First-principles data

HSE12s run on TaVRu2 (P4/mmm) finished: lowest zone-centre optic mode frequency (negative when imaginary) = 120.8 cm⁻¹
PET-OMAD-S (machine-learned potential) run on Ca1 I6 Rb1 Sb1 (P312), biaxially strained by +0.75% in the (0001) plane finished: atomic volume = 47 A^3/atom
DFT-PBEsol run on Li1 S1 Sc1 Te1 (Cc) finished: VRH shear modulus G = 7.04 GPa, aggregate Young's modulus Y (VRH) = 19.63 GPa, Voigt-Reuss-Hill Poisson ratio ν_VRH = 0.393, polycrystalline longitudinal sound velocity = 3.504 km/s, isotropic aggregate VS = 1.470 km/s
DFT (r2SCAN) run on Bi1 Ca2 Sn1 (P4/mmm) finished: atomic volume = 29 A^3/atom
r²SCAN+D3(BJ) run on Au2 Br3 Cl1 (Pm), at 2 GPa finished: atomic volume = 25 A^3/atom
WC run on La1 Pb2 Pd1 Zn1 (I-4m2) finished: enthalpy of formation = -0.4 eV atom⁻¹
B3LYP run on La2 Mg1 O6 Sn1 (R-3) finished: calculated Eg^dir = 6.158 eV
DFT (r2SCAN) run on Al7 As3 Bi2 P2 (R3m) finished: enthalpy of formation = -0.4 eV atom⁻¹
DFT (r2SCAN) run on Ca1 N2 Zr1 (R-3m), at 3 GPa (remark: without LO-TO splitting) finished: ω_max(Γ) = 626 cm⁻¹
PBEsol+U run on Mg4 Se5 Zn1 (I-4m2) finished: effective mass of electrons = 0.17 m₀
DFT-PBEsol run on In2Al3N4As (R3m) finished: DOS near EF (about ±0.2 eV) = 0.112 states/eV per atom
WC run on Cl6 Ir1 Na1 Rb2 (Fm-3m) finished: effective mass of electrons = 0.65 m₀
hybrid DFT (HSE06) run on Ti2NbSb (Ama2) finished: calculated energy gap = 0.0 eV
DFT-PBEsol run on B2 RhAl (Pm-3m), -2% biaxial strain in the (111) plane finished: lowest zone-centre optic mode frequency (negative when imaginary) = 271.1 cm⁻¹
optB88-vdW run on Bi1 Ni2 P1 Te2 (Pm) finished: DOS near EF (about ±0.4 eV) = 0.483 states/eV per atom
DFT-PBEsol run on Cu2 Pd3 V1 (P4/mmm) finished: basal-plane ρλ = 6.854 10⁻¹⁶ Ω m², ρ0λ along c = 12.94 10⁻¹⁶ Ω m², Voigt-Reuss-Hill Poisson ratio ν_VRH = 0.336, polycrystalline longitudinal sound velocity = 5.290 km/s, isotropic aggregate VS = 2.631 km/s, Debye characteristic temperature from elastic data = 371.6 K